DFT results

Within HSE06 hybrid DFT, PtCuPS2 [Cmc21] is found to have a ΔE_f of -0.56 eV per atom. Within r2SCAN meta-GGA, K2HfRuO6 [Fm-3m] is found to have a ΔE_f of -2.20 eV per atom.